Formula; System; Functional; Remark; Fermi level, counted upwards from the conduction band minimum, at which the ion takes two electrons and parts into a neutral O vacancy and a distant ion (charge +1) [eV]
F_O in low-density a-InGaZnO₄ (5.24 g/cm³); on O site, pre-defect bond distances to Ga/Zn/In = 1.82/1.90/2.11 Å; DFT (r2SCAN); "a learned potential made the glass; not checked against measurements; one site in one model"; 0.48